Calculations on an unsupported 6-cation-layer (001) slab cleaved from ferroelectric o-HfO<sub>2</sub> (Pca21) (polar axis c, 1×2 cell, with 2 × (OH⁻ added on the positive face and H⁺ added on the negative face), doped with 2 N for O and 1 O vacancy per 52 Å² cell, dopants in the middle layers) with r²SCAN+rVV10 (remark: not checked against measurements; the doped film is only metastable) yield a mean bond-vector displacement upon doping in cation plane 1, counted from the positive polarization face of 0.03 Å, a mean bond-vector displacement upon doping in cation plane 2, counted from the positive polarization face of 0.04 Å, a mean bond-vector displacement upon doping in cation plane 3, counted from the positive polarization face of 0.14 Å, a mean bond-vector displacement upon doping in cation plane 4, counted from the positive polarization face of 0.26 Å, a mean bond-vector displacement upon doping in cation plane 5, counted from the positive polarization face of 0.42 Å and a mean bond-vector displacement upon doping in cation plane 6, counted from the positive polarization face of 0.36 Å.